Simulation summary

CH3OH* → CH2OH* + H* on Ir(111) precovered with 7.8 CO/nm², supercell area of 1.03 nm²
functional: r2SCAN+rVV10//rev-vdW-DF2
remark: the same calculation in rev-vdW-DF2 missed its lab check on clean surfaces' barriers; the layer rearranges into a higher form than its reference, and a lower one may exist
activation barrier from the adsorbed reactant: 0.99 eV
reverse activation barrier from the separately adsorbed products: 1.08 eV
energy of the transition state relative to the gas-phase reactant: 0.34 eV
energy of the transition state less that on the clean surface, both relative to the gas: 0.49 eV

elementary step CH3CH2OH(ad) → CH3CH2O(ad) + H(ad) on acac-modified Mo(110) (ligand density 2.3 nm⁻²), 1.75 nm² cell, acac: acetylacetonate
functional: rev-vdW-DF2
remark: this method missed its lab check on clean surfaces' barriers; the layer has a lower arrangement that the search missed; the barrier may be too high, as the path starts above the reactants' lowest state
activation barrier from the adsorbed reactant: 0.63 eV
reverse activation barrier from the separately adsorbed products: 2.01 eV